First-principles data

ordered Ga0.2Al0.8As (Imm2), (100) face, 4.0 Å thick film | DFT-PBEsol | mean distance to the nearest neighbour 2.397 Å | distance between the film's outermost nuclei 2.485 Å | shortest distance between two atoms 2.389 Å
Si5C (Imm2) | MACE-MPA-0 (machine-learned potential) (remark: doubtful: it relaxed to a cell whose proportions differ from the given one's by over 8%) | formation energy 0.17 eV/atom